DFT results

r²SCAN with HSE06 band edges predicts that Ru2Si deposited on AlGaN2(10-10) (remark: this method failed its lab check) has an n-type barrier height of 1.76 eV and a p-type barrier height of 2.42 eV.
r²SCAN+rVV10 with HSE06 band edges predicts that the tungsten(110)–sodium tantalate (001) (orthorhombic perovskite structure) interface has an n-type barrier height of 0.24 eV.
r²SCAN with hybrid band edges gives a gallium nitride channel with an amorphous Ge0.7Y0.3O1.85 dielectric (remark: a learned potential made the glass; this method failed a lab check: barrier for electrons) a ΔEc (insulator relative to the semiconductor) of 1.374 eV.
r²SCAN with HSE06 band edges predicts that HfGe on InP(110) (remark: this method failed its lab check) has an n-type barrier height of 0.21 eV and a p-type barrier height of 1.13 eV.
r²SCAN+rVV10 with HSE06 band edges predicts that tin monoxide (001) covered by praseodymium dihydride (110) (remark: this method failed a lab check: a barrier's change between two metals on one substrate; 4f levels left out) has an n-type barrier height of -0.34 eV and a p-type barrier height of 0.58 eV.
r²SCAN+rVV10 with HSE06 band edges gives zinc aluminum telluride (100) covered by scandium monoselenide (100) (remark: this method failed a lab check: a barrier's change between two metals on one substrate) an n-type barrier height of 0.81 eV and a p-type barrier height of 1.38 eV.
r²SCAN+rVV10 with HSE06 band edges gives magnesium selenide (100) covered by Cr5B3(001) (remark: this method failed a lab check: a barrier's change between two metals on one substrate) an n-type barrier height of 0.02 eV and a p-type barrier height of 2.51 eV.
r²SCAN with HSE06 band edges predicts that HfNi2Ga on AlN(000-1) (remark: this method failed its lab check) has an n-type barrier height of 2.31 eV and a p-type barrier height of 3.30 eV.
r²SCAN with HSE06 band edges predicts that dimolybdenum boride deposited on aluminum antimonide (001) (remark: this method failed its lab check) has an n-type barrier height of 0.78 eV and a p-type barrier height of 0.79 eV.
r²SCAN+rVV10 with HSE06 band edges predicts that Ru(0001) on BaO(110) (rock salt structure) has an n-type barrier height of 0.74 eV.
r²SCAN with HSE06 band edges predicts that ScP on SiGe(110) (remark: this method failed its lab check) has an n-type barrier height of 0.63 eV and a p-type barrier height of 0.41 eV.
HSE06 predicts that substitutional Se on the Si site at the type-B NiSi2/Si(111) interface (areal density 1.95 × 10¹⁴ cm⁻²) (remark: an idealized interface; the same calculation in r2SCAN failed its lab check) has an electron barrier height of 0.37 eV and a Schottky barrier height for holes of 0.78 eV.
r²SCAN+rVV10 with HSE06 band edges predicts that hexagonal silicon nitride (10-10) covered by rock-salt niobium nitride (100) (remark: this method failed a lab check: a barrier's change between two metals on one substrate) has an n-type barrier height of 3.54 eV and a p-type barrier height of 2.25 eV.
r²SCAN+rVV10 with HSE06 band edges gives YAG(100) covered by holmium monotelluride (100) (remark: this method failed a lab check: a barrier's change between two metals on one substrate; 4f levels left out) an n-type barrier height of 1.33 eV and a p-type barrier height of 4.92 eV.
r²SCAN+rVV10 with HSE06 band edges predicts that tantalum pentoxide (100) covered by copper diselenide (010) (remark: this method failed a lab check: a barrier's change between two metals on one substrate) has an n-type barrier height of 1.40 eV and a p-type barrier height of 3.29 eV.
r²SCAN+rVV10 with HSE06 band edges predicts that rhombohedral germanium telluride (11-20) covered by silver(111) (remark: this method failed a lab check: a barrier's change between two metals on one substrate) has an n-type barrier height of 0.49 eV.
r²SCAN with HSE06 band edges gives Ti2Ga deposited on CdZnTe2(001) (remark: this method failed its lab check) an n-type barrier height of 0.69 eV and a p-type barrier height of 0.79 eV.
r²SCAN with HSE06 band edges gives ScSn2 deposited on germanium(110) (remark: this method failed its lab check) an n-type barrier height of 0.30 eV and a p-type barrier height of 0.35 eV.
r²SCAN with HSE06 band edges predicts that MgCu2 on AlN(0001) (remark: this method failed its lab check) has an n-type barrier height of 2.87 eV and a p-type barrier height of 2.74 eV.
r²SCAN+rVV10 with HSE06 band edges gives TiN(001) on Li3PO4(110) (lithiophosphate structure) an n-type barrier height of 2.96 eV.
r²SCAN with HSE06 band edges predicts that HfGe deposited on 6H-SiC(000-1) (remark: this method failed its lab check) has an n-type barrier height of 1.04 eV and a p-type barrier height of 1.86 eV.
r²SCAN+rVV10 with HSE06 band edges predicts that strontium disulfide (112) covered by platinum monogermanide (101) (remark: this method failed a lab check: a barrier's change between two metals on one substrate) has an n-type barrier height of 1.58 eV and a p-type barrier height of 0.80 eV.
r²SCAN+rVV10 with HSE06 band edges gives zinc gallate (111) covered by lanthanum hexaboride (111) (remark: this method failed a lab check: a barrier's change between two metals on one substrate) an n-type barrier height of -0.31 eV and a p-type barrier height of 4.73 eV.
r²SCAN+rVV10 with HSE06 band edges predicts that P4/mmm TiAlN2(001) [rock salt (100)] on Imma Zn2SnO4(010) [spinel (110)] (remark: this method failed a lab check: a barrier's change between two metals on one substrate) has an n-type barrier height of -0.23 eV and a p-type barrier height of 3.05 eV.